First-principles data

[rev-vdW-DF2//r2SCAN+rVV10] amorphous HfO2 with 6.7 OH/nm², reaction C6H5S* + H2O → PhSH + OH* at a full inhibitor layer of benzenethiol (bound by PhSH + OH* → C6H5S* + H2O; 4.2 per nm²), 1.19 nm² cell (remark: r2SCAN+rVV10 missed its lab check on layers' densities and losses; one patch of a glass that a learned potential made): reaction energy (from the separated reactants to the adsorbed products) = -0.74 eV, reaction energy (from the separated reactants to the separated products) = 0.00 eV, desorption energy of the gaseous product = 0.74 eV
[RPBE + defect scattering theory] TaSi2 (tantalum disilicide) (P6_222, No. 180), Ta self-interstitial (remark: not checked against measurements; less reliable, as a host atom has left its site): residual resistivity in the dilute limit (averaged over directions) = 72.1 μΩ cm per at.%
[scalar-relativistic PBE0] an isolated pair of neutral Sc and Ni atoms, lowest electronic state found, classical scattering by the repulsive part of the potential, by centre-of-mass energy (remark: not checked against measurements): momentum-transfer cross section (at 100 eV) = 2.97 Å², momentum-transfer cross section (at 300 eV) = 1.83 Å², momentum-transfer cross section (at 1000 eV) = 1.00 Å², momentum-transfer cross section (at 3000 eV) = 0.507 Å²
[r2SCAN+rVV10] SiO2(101) surface (α-cristobalite) bearing 4.9 OH/nm² as single silanols, reaction O-SiMe3* + ZnEt2 → O-ZnEt* + SiMe3Et (inhibitor's displacement; following O-H* + SiMe3(NMe2) → O-SiMe3* + HNMe2; the grafted Si is bonded to one O of the surface), 1.63 nm² cell: Bader charge of the reacting O atom at the transition state = -1.63 e, Bader charge of the reacting Si atom at the transition state = 2.86 e, Bader charge of the reacting Zn atom at the transition state = 0.99 e, Bader charge of the reacting C atom at the transition state = -0.50 e
[ωB97M-V//ωB97X-D3(BJ)] the gas-phase dissociation RhF2(OH)⁺ → RhF(OH) + F⁺ (remark: not checked against measurements; a ground state's spin is unsure): dissociation energy at 0 K = 9.60 eV
[HSE06 on r2SCAN geometries] amorphous-phase InGaZnO4, Ga atom (bonded to 4 O; 2.93 Å from the defect) at interstitial H (charge +1; as a hydroxyl; nearest metals Zn at 2.4 Å, Zn at 2.5 Å, Zn at 2.5 Å, In at 2.7 Å and Ga at 2.9 Å) (remark: such values missed their lab check; a learned potential made the glass): quadrupole coupling C_Q of ⁷¹Ga = 22.1 MHz
[r2SCAN ΔSCF on HSE06 geometries] amorphous SiO2 on amorphous InGaZnO4, Zn atom (bonded to 4 O at 1.93 to 2.06 Å; 5.5 Å into the amorphous InGaZnO4 from the interface) in a stack (remark: atoms' shifts narrowly missed their lab check; one small model of the interface): core-level Zn 2p binding-energy shift (relative to the mean line inside the amorphous InGaZnO4) = -0.14 eV
[ωB97M-V/SMD//B3LYP-D4 with 12 explicit outer waters] [Bi(SO4)(H2O)6]⁺(aq), capped trigonal prismatic, singlet, ligand bound by 1 sulfuryl O; ligand, in any protonation state: sulfate: total intrinsic atomic orbital charge on the outer waters = 0.36 e